According to r2SCAN, δ-Ni₂Al₃(112̄0) (4.0 Å slab) has a mean density of states in a window of roughly ±0.2 eV centred on E_F of 0.667 states/eV per atom. According to MVS, intermetallic Zr₂Ni₂In (Cmmm) has a mean density of states in a window of roughly ±0.2 eV centred on E_F of 0.658 states/eV per atom. At the HSE06 level, the (100) surface of YPtZnAl2 (I4mm) (6.1 Å film) (remark: doubtful) shows a mean density of states in a window of roughly ±0.2 eV centred on E_F of 0.548 states/eV per atom. According to GAM, a nanosheet of TaHfSe₂Te₂ (Cm) (number of layers: 2) has a mean density of states in a window of roughly ±0.2 eV centred on E_F of 0.480 states/eV per atom. At the r2SCAN level, intermetallic Fe₄CoAl₂(0001) (R3̄m) (5.8 Å slab) shows a mean density of states in a window of roughly ±0.2 eV centred on E_F of 0.825 states/eV per atom, an electron spin polarization in an energy window around E_F of -54.98 % and a maximum local spin moment of 2.906 μ_B. At the PBEsol level, intermetallic WAgCu(1 0 0) (I4mm) (10.9 Å slab) shows a mean density of states in a window of roughly ±0.2 eV centred on E_F of 0.621 states/eV per atom. According to PBEsol, the (001) surface of WNiSi (Pnma) (13.9 Å film) has a mean density of states in a window of roughly ±0.2 eV centred on E_F of 0.596 states/eV per atom. According to PBEsol, intermetallic Ti₄TaRu(0 1 0) (C2/m) (6.7 Å slab) has a mean density of states in a window of roughly ±0.2 eV centred on E_F of 1.455 states/eV per atom. At the r2SCAN+SOC level, intermetallic AuAg₄Al(0 1 0) (Cmmm) (12.5 Å slab) shows a mean density of states in a window of roughly ±0.2 eV centred on E_F of 0.305 states/eV per atom. At the HSE06 level, a (101̄0) slab of scandium platinum copper germanide (Sc₃Pt₃CuGe₂) (P6̄2m) (5.7 Å slab) shows a mean density of states in a window of roughly ±0.2 eV centred on E_F of 0.475 states/eV per atom. According to SOGGA, Po (Pm-3m) has a mean density of states in a window of roughly ±0.2 eV centred on E_F of 0.583 states/eV per atom and a mean Fermi speed of 15.88 10⁵ m/s. At the r2SCAN level, the (110) surface of Ti3Ru (P4/mmm) (4.3 Å film) shows a mean density of states in a window of roughly ±0.2 eV centred on E_F of 1.194 states/eV per atom. At the PBEsol level, a (100) slab of iridium dioxide (IrO₂) (approx. thickness 9 Å, S instead of the outermost O) shows a mean density of states in a window of roughly ±0.2 eV centred on E_F of 0.494 states/eV per atom. At the r2SCAN+rVV10 level, intermetallic NiAu₅Cu₆(0 1 0) (Cmmm) (5.8 Å slab) (remark: doubtful) shows a mean density of states in a window of roughly ±0.2 eV centred on E_F of 0.369 states/eV per atom. According to LDA, a (100) slab of intermetallic Mg₂Ir₃Zn₆ (about 9 Å thick, orientation given in the ordered crystal's axes, with calcium in place of the outermost magnesium) has a mean density of states in a window of roughly ±0.2 eV centred on E_F of 0.503 states/eV per atom. At the HSE12 level, the (101) surface of Nb4AlB (P4/mcc) (5.8 Å film) shows a mean density of states in a window of roughly ±0.2 eV centred on E_F of 0.525 states/eV per atom. According to r2SCAN+SOC, intermetallic Nb₃Al₂ (P4/mbm) has a mean density of states in a window of roughly ±0.2 eV centred on E_F of 0.372 states/eV per atom. According to PBEsol, intermetallic Co₂Ga₂Sn(0001) (P3̄m1) (4.9 Å slab) has a mean density of states in a window of roughly ±0.2 eV centred on E_F of 0.641 states/eV per atom. According to HSE12, intermetallic Sn₂HgBi₂ (P1̄) has a mean density of states in a window of roughly ±0.2 eV centred on E_F of 0.393 states/eV per atom. According to BEEF-vdW, a (110) slab of intermetallic Sc₅NiAg₄ (about 9 Å thick, orientation given in the ordered crystal's axes, with copper in place of the outermost silver) has a mean density of states in a window of roughly ±0.2 eV centred on E_F of 1.013 states/eV per atom. According to r2SCAN, intermetallic Sc₂RuPd(1 1 0) (P4/mmm) (4.6 Å slab) has a mean density of states in a window of roughly ±0.2 eV centred on E_F of 0.484 states/eV per atom. According to HSE06, intermetallic Mg₄Rh₃Cu(1 0 0) (I4/mmm) (8.7 Å slab) has a mean density of states in a window of roughly ±0.2 eV centred on E_F of 0.242 states/eV per atom. At the r2SCAN level, a (1 0 0) slab of barium iron cobalt phosphide (BaFeCoP₂) (I4̄m2) (5.6 Å slab) shows a mean density of states in a window of roughly ±0.2 eV centred on E_F of 0.405 states/eV per atom, an electron spin polarization in an energy window around E_F of -23.68 % and a maximum local spin moment of 2.374 μ_B. According to PBEsol, the (10-10) surface of UCuGa (P63/mmc) (15.8 Å film) has a mean density of states in a window of roughly ±0.2 eV centred on E_F of 1.598 states/eV per atom, an electron spin polarization in an energy window around E_F of 41.67 % and a maximum local spin moment of 1.898 μ_B.